Simulation summary

* ordered ZrTe0.5S1.5 (C2/m, no. 12): r2SCAN+rVV10 shifted to the HSE06 gap computed E_onset − E_g 0.52 eV, energy at which direct absorption first reaches 10 per micrometre 1.21 eV, α at 589 nm (direct transitions only) 31 per μm, theoretical maximum power conversion efficiency of a 0.5 μm thick solar cell from direct absorption 9.0 %
* BaSrAsCl (R3m): r2SCAN+rVV10 shifted to the HSE06 gap computed E_onset − E_g 0.11 eV, energy at which direct absorption first reaches 10 per micrometre 2.37 eV, α at 589 nm (direct transitions only) 4.4 per μm, theoretical maximum power conversion efficiency of a 0.5 μm thick solar cell from direct absorption 21.8 %
* Ag2MgO4 (silver magnesium oxide) (I41/a, no. 88): r2SCAN shifted to the HSE06 gap computed E_onset − E_g 0.19 eV, energy at which direct absorption first reaches 10 per micrometre 2.78 eV, α at 589 nm (direct transitions only) 0.00 per μm, theoretical maximum power conversion efficiency of a 0.5 μm thick solar cell from direct absorption 11.2 %
* Cs2CdPdCl6 (cesium cadmium palladium chloride) (I4/mmm, no. 139): r2SCAN+rVV10 shifted to the HSE06 gap computed E_onset − E_g 0.43 eV, energy at which direct absorption first reaches 10 per micrometre 2.31 eV, α at 589 nm (direct transitions only) 0.00 per μm, theoretical maximum power conversion efficiency of a 0.5 μm thick solar cell from direct absorption 12.4 %
* Tc3Se4Cl (P-1, no. 2): r2SCAN+rVV10 shifted to the HSE06 gap computed E_onset − E_g 0.04 eV, energy at which direct absorption first reaches 10 per micrometre 1.48 eV, α at 589 nm (direct transitions only) 22 per μm, theoretical maximum power conversion efficiency of a 0.5 μm thick solar cell from direct absorption 31.7 %
* CdZnMnTe3 (Imm2): r2SCAN+rVV10 shifted to the HSE06 gap computed E_onset − E_g 0.05 eV, energy at which direct absorption first reaches 10 per micrometre 3.09 eV, α at 589 nm (direct transitions only) 0.00 per μm, theoretical maximum power conversion efficiency of a 0.5 μm thick solar cell from direct absorption 15.2 %
* Li2ZrI6 (lithium zirconium iodide) (R-3, no. 148): r2SCAN+rVV10 shifted to the HSE06 gap computed E_onset − E_g 0.10 eV, energy at which direct absorption first reaches 10 per micrometre 2.86 eV, α at 589 nm (direct transitions only) 0.00 per μm, theoretical maximum power conversion efficiency of a 0.5 μm thick solar cell from direct absorption 9.0 %
* ScTeI (Pmmn, no. 59): r2SCAN+rVV10 shifted to the HSE06 gap computed E_onset − E_g 0.49 eV, energy at which direct absorption first reaches 10 per micrometre 2.46 eV, α at 589 nm (direct transitions only) 6.3 per μm, theoretical maximum power conversion efficiency of a 0.5 μm thick solar cell from direct absorption 17.3 %